Computed values

crystal, space group, system, theory, remark, result
hexagonal SnZnS2, #186, "substitutional O on the S site (4-fold site), 25% O substitution", rVV10, -, computed widest gap near the Fermi level 0.726 eV; computed gap between filled and empty levels 0.726 eV
YHBrI, -, "neutral H monovacancy in a sheet, 36-atom supercell", DFT (r2SCAN), doubtful, electron affinity 3.28 eV
trigonal BSe, #164, "freestanding sheet, thickness of 2 layers", r²SCAN+D4, doubtful: the cell may not be fully relaxed, ionization potential 5.43 eV
trigonal Li2PdBr6, #162, "freestanding sheet, thickness of 3 layers", HSEsol, -, ionization potential 7.85 eV